crystal  symmetry  case  theory  remark  substitution energy E_sub [eV]
AgIr3La2Sb4  P-4m2  Pt at the Ir position (4-fold site), 1 of 12 replaced  DFT-HSE06  doubtful: it includes the strain energy of another functional's geometry  -1.2
ZnLaC  C2/m  Au at the Zn position, 1 of 8 replaced  SCAN+rVV10  doubtful: it includes the strain energy of another functional's geometry  -1.0
AgRbC2  P4/mmm  Sr at the Rb position, 1 of 8 replaced  r2SCAN+D4  -  -0.7
Ga3ZnRh4La2  P-4m2  Al at the Zn position, 1 of 4 replaced  PET-OMat-S (machine-learned potential)  -  -0.8
ordered Ta0.5Nb0.5NiAl2  Cm  Sn at the Ta position, 1 of 4 replaced  DFT-r2SCAN  -  1.0
AlFe2Ta  P4/mmm  Si at the Al position, 1 of 8 replaced  DFT-HSE06  doubtful: it includes the strain energy of another functional's geometry  0.8
stannite Cu2CdGeSe4  I-42m  Zn substituting for Cu, 1 in 8  DFT-HSE06  doubtful: it includes the strain energy of another functional's geometry  0.3
PbO2  Pnma  Mn at the Pb position, 1 of 8 replaced  DFT-HSE06  doubtful: it includes the strain energy of another functional's geometry  -1.9
A15 Nb3Si  -  Co at the Nb position, 1 of 24 replaced  DFT (LDA)  doubtful: it includes the strain energy of another functional's geometry  -0.1
Ga2CdO4  Ama2  Cl at the O position (site 1 of 3), 1 of 24 replaced  DFT-HSE06  doubtful: it includes the strain energy of another functional's geometry  2.2
Al3Mo4  I4/mmm  Ga at the Al position (next to 8 Al and 6 Mo), 1 of 15 replaced  DFT-r2SCAN  -  0.3
V2Si2O7  C2/m  Ga at the Si position, 1 of 6 replaced  r2SCAN+D3(BJ)  doubtful: it includes the strain energy of another functional's geometry  2.8